First-principles data

Task: estimate the r²SCAN+rVV10 result for NaAlTe2 (101) (space group No. 122) (against: water).
Answer: depth of the valence band maximum below the vacuum level in semilocal DFT 5.67 eV and semi-local DFT electron affinity (EA) 2.85 eV

Task: estimate the r²SCAN+rVV10 result for Zn5Se4S (120) (space group No. 82) (against: water).
Answer: depth of the valence band maximum below the vacuum level in semilocal DFT 6.02 eV and semi-local DFT electron affinity (EA) 4.00 eV

Q: What does r²SCAN+rVV10 give for CuGaTeS (101) (space group No. 24) (remark: from the mean of two faces 0.4 eV apart)?
A: The depth of the valence band maximum below the vacuum level in semilocal DFT is 5.06 eV and the semi-local DFT electron affinity (EA) is 4.37 eV.

Task: estimate the r²SCAN+rVV10 result for Zn4SeS3 (110) (space group No. 215) (against: ZnSe).
Answer: depth of the valence band maximum below the vacuum level in semilocal DFT 6.22 eV and semi-local DFT electron affinity (EA) 3.82 eV

Q: What does r²SCAN+rVV10 give for Bi4As2S3 (01-13) (space group No. 164) (against: CdTe)?
A: The depth of the valence band maximum below the vacuum level in semilocal DFT is 4.84 eV and the semi-local DFT electron affinity (EA) is 4.10 eV.

Task: estimate the r²SCAN+rVV10 result for PrMnO4 (110) (space group No. 14) (against: Si) (remark: about 0.4 eV more on a face of like energy; 4f levels left out).
Answer: depth of the valence band maximum below the vacuum level in semilocal DFT 6.04 eV and semi-local DFT electron affinity (EA) 4.68 eV

Q: What does r²SCAN+rVV10 give for the (001) surface of BiSc3S6 (space group C2/c) (against: Si)?
A: The depth of the valence band maximum below the vacuum level in semilocal DFT is 5.66 eV and the semi-local DFT electron affinity (EA) is 3.75 eV.

Task: estimate the r²SCAN+rVV10 result for ZnSb4(NH3)6S7 (001) (space group No. 2) (atoms: as cut).
Answer: depth of the valence band maximum below the vacuum level in semilocal DFT 5.79 eV and semi-local DFT electron affinity (EA) 3.74 eV

Q: What does r²SCAN+rVV10 give for BaBe(AsO4)F (010) (space group No. 9) (atoms: as cut)?
A: The depth of the valence band maximum below the vacuum level in semilocal DFT is 7.71 eV and the semi-local DFT electron affinity (EA) is 2.26 eV.

Q: What does r²SCAN+rVV10 give for PbAs2O6 (10-11) (space group No. 162)?
A: The depth of the valence band maximum below the vacuum level in semilocal DFT is 7.13 eV and the semi-local DFT electron affinity (EA) is 4.15 eV.

Task: estimate the r²SCAN+rVV10 result for the (001) surface of SrCaTbBiO6 (space group P21) (against: InP) (remark: from the mean of two faces 0.5 eV apart; about 0.7 eV more on a face of like energy; 4f levels left out).
Answer: depth of the valence band maximum below the vacuum level in semilocal DFT 5.75 eV and semi-local DFT electron affinity (EA) 2.99 eV

Q: What does r²SCAN+rVV10 give for CuBe2GaS4 (102) (space group No. 82)?
A: The depth of the valence band maximum below the vacuum level in semilocal DFT is 5.84 eV and the semi-local DFT electron affinity (EA) is 3.35 eV.

Q: What does r²SCAN+rVV10 give for the (010) surface of Bi2Ga4O9 (space group Pbam) (remark: about 0.8 eV less on a face of like energy; the crystal distorts in a learned potential)?
A: The depth of the valence band maximum below the vacuum level in semilocal DFT is 6.21 eV and the semi-local DFT electron affinity (EA) is 2.87 eV.

Task: estimate the r²SCAN result for the (100) surface of Pb2CdTeO6 (space group P21/c) (remark: about 0.5 eV less on a face of like energy).
Answer: depth of the valence band maximum below the vacuum level in semilocal DFT 5.98 eV and semi-local DFT electron affinity (EA) 3.47 eV

Task: estimate the r²SCAN+rVV10 result for TiGeO4 (110) (space group No. 113).
Answer: depth of the valence band maximum below the vacuum level in semilocal DFT 7.87 eV and semi-local DFT electron affinity (EA) 5.91 eV

Task: estimate the r²SCAN+rVV10 result for rhombohedral indium(III) oxide (11-20).
Answer: depth of the valence band maximum below the vacuum level in semilocal DFT 7.86 eV and semi-local DFT electron affinity (EA) 6.04 eV
As measured, In2O3 (Ia-3) has an ionisation energy of 8.15 eV and an electron affinity of 4.3 eV.